Compound; Space group; Case; Method; Remark; Result
Cu2Al3; P-3m1; freestanding 1.23-nm-thick (11-20)-oriented thin film, number of atomic layers N = 6; RPBE on rescaled r2SCAN geometries; this method missed its lab check on elements' work functions; workfunction ϕ 4.35 eV
Cl/Rh(100) with 13.9 Cl atoms nm⁻² adsorbed on the originally clean surface; -; 1.15 nm^2 surface supercell; rev-vdW-DF2//r2SCAN+rVV10; "a rebuilt layer, which a real surface needn't reach; r2SCAN+rVV10 missed its lab check on level shifts; r2SCAN+rVV10's magnetism here may be an artefact"; "electronic work function 6.80 eV; work function shift with respect to the unmodified surface 1.43 eV"